Computed values

[vdW-DF-C09] willemite-II silicon nitride, +3% biaxial strain in the (001) plane, other dimensions held: strain-induced change in total energy = 28.61 meV per atom, half-trace of the in-plane stress tensor (compression negative) = 14.88 GPa
[GFN1-xTB (tight binding)] Ga₄NPAs₂ in I-4, +1% biaxial strain in the (001) plane: strain-induced change in total energy = 1.251 meV per atom, half-trace of the in-plane stress tensor (compression negative) = 0.987 GPa